{"compound": "GdAlO3 (gadolinium aluminate)", "space_group": "#167", "method": "r²SCAN+SOC", "MAE per unit volume [MJ/m³]": 0.11, "MCA energy [meV per magnetic atom]": 0.034}